First-principles data

At the PBEsol level, the band of the symmetric C-H stretch of CH3 bonded to Si (3 modes per cell) at the reacting site before the step O-SiMe3* + SiCl4 → O-SiCl3* + SiMe3Cl (earlier: SiMe3(NMe2) binds at O-H and loses NMe2 as HNMe2) on α-cristobalite SiO<sub>2</sub>(101) surface with 4.9 single silanol groups per nm² (1.6 nm² per periodic cell) shows a mean length of the stretching bonds of 1.104 Å.
At the r2SCAN on HSE06 geometries level, Ti on the Hf site paired with a Si-on-Hf antisite defect in zircon-type hafnium orthosilicate (charge -1, spin 1/2, about Cs symmetry, nucleus: Si with 4 O at 1.63 to 1.65 Å, 3.12 Å from the atom with the most spin) (remark: the isotropic part lacks core polarization) shows an isotropic ²⁹Si hyperfine coupling a of -6.00 MHz and an axial ²⁹Si hyperfine coupling b (A∥ = a + 2b) of -0.62 MHz.
At the HSE06 on r2SCAN geometries level, a Ga atom (bonded to 4 O; 2.99 Å from the defect) at an O vacancy (charge 0; the missing O was bonded to 3 Ga; nearest metals Ga at 1.5 Å, Ga at 1.7 Å, Ga at 2.9 Å, Ga at 3.0 Å and Zn at 3.5 Å) in Ga-Zn-O in the amorphous phase (Ga:Zn at. ratio 5:1) (remark: such values missed their lab check; a learned potential made the glass; the sign means little, as η is near 1) shows a quadrupole coupling C_Q of ⁷¹Ga of 16.1 MHz.
At the HSE06 ΔSCF on r2SCAN geometries level, a Zn atom (with a share of the trapped electrons; neighbours O at 2.01, 2.05 and 2.17 Å; nearest metal In at 2.77 Å; 4.71 Å from the defect) at interstitial H (charge -1; as a hydroxyl; nearest metals Zn at 2.2 Å, In at 2.4 Å, In at 2.6 Å, Zn at 2.7 Å and Zn at 2.8 Å) in amorphous indium gallium zinc oxide with an atomic ratio of In:Ga:Zn = 2:1:3 (remark: not checked against measurements; a learned potential made the glass; it may ionize in a larger cell; metals trap two of the electrons, and in HSE06 such forms are almost never as stable as charge +1; without the cell's charged background, about 0.2 eV higher per unit of positive charge) shows a core-level Zn 2p binding-energy shift (relative to its element's mean in the defect-free film) of -0.45 eV.
According to optB88-vdW//rev-vdW-DF2, the reaction HI* → H* + I* on Ru(0001) precovered with 1.3 cod per nm² (1.59 nm² cell, cod: 1,5-cyclooctadiene) (remark: not checked against measurements) has a reaction energy (each species adsorbed separately) of -2.34 eV.
At the BEEF-vdW on rev-vdW-DF2 geometries level, an ordered monolayer of the amine C12H27N (R-NH2 → RNH2*, R = dodecyl) on bare Re(0001) (3.81 molecules per nm², 1 per cell) (remark: not checked against measurements) shows a reaction energy per molecule (from the uncoated surface and the gas, negative if favourable) of -1.39 eV and a work function of the uncoated surface of 5.24 eV.
According to r2SCAN, 1.3×10²¹ cm⁻³ Ti-doped SiC (polytype 4H, P63mc, Si-site dopant fraction 2.78%) (periodic array of neutral dopants, site beside 4 C (quasi-cubic), at the undoped r2SCAN lattice, site symmetry 3m) (remark: not checked against measurements; another form is close in energy, and other methods may prefer it) has a mean nearest-neighbor distance of Ti of 2.002 Å, a shortest nearest-neighbor distance of Ti of 1.995 Å, a longest nearest-neighbor distance of Ti of 2.023 Å, a displacement of Ti from the lattice site of 0.04 Å, a mean nearest-neighbor distance of the replaced atom in the undoped host of 1.885 Å and a mean linear lattice strain if the cell were freed of 0.244 %.
At the PBEsol on r2SCAN geometries level, Nb<sub>i</sub> diffusion in titanium monosilicide (TiSi) (Pnma, no. 62) (cell edges ordered b < c < a) (remark: not checked against measurements) shows an energy of the true interstitial above the lowest form, where it takes a host atom's site of 0.72 eV.
At the RPBE level, Cu diffusion along the Σ7 (321)[-111] symmetric tilt grain boundary in fcc Ir (remark: the same calculation in r2SCAN missed its lab check) shows a migration barrier of the pair of substitutional Cu and a vacancy on Ir sites (along [-111]) of 1.25 eV, a migration barrier of the pair of substitutional Cu and a vacancy on Ir sites (along [1-45]) of 1.32 eV, a migration barrier of the Cu interstitial or interstitialcy (along [-111]) of 2.25 eV and a migration barrier of the Cu interstitial or interstitialcy (along [1-45]) of 2.67 eV.
According to r2SCAN, P on the O site in wurtzite zinc(II) oxide (N↑ − N↓ equivalent to 0 μB at q = +7 and 1 μB at q = +6) (remark: it has rearranged away from the named sites; the same atoms are lower as another defect; an unsure charge correction; one charge would lose its carrier to a band; from an extrapolated curve; such values missed their lab check) has a relaxation energy (charge +6, from the geometry of charge +7) of 1.03 eV.
According to r2SCAN+rVV10, anatase-type TiO<sub>2</sub> with Ti-site co-doping by 1 In and 1 P per 16 formula units (most favorable arrangement found, cell and ions relaxed, space group Pm, axes referred to ideal anatase, a ≤ b) (remark: not checked against measurements; the cell is polar, so this may be a frozen ferroelectric's response; includes local shifts around the defects) has an ionic polarization from formal charges of 9.2 μC/cm².
At the r2SCAN+rVV10 level, MoCl<sub>5</sub> on Si<sub>0.5</sub>Ge<sub>0.5</sub>(100) whose Si–Ge dimers carry OH on Si and H on Ge, alternating sides along the row (not dissociated, surface concentration 0.82E14 cm-2) (remark: the gap nearly closes, so it's sensitive to the cell and method; one random arrangement of the alloy) shows a nonlocal dispersion term of the adsorption energy of -0.50 eV, a zero-point energy change on adsorption of 0.01 eV and a highest harmonic wavenumber of the adsorbate of 419 cm-1.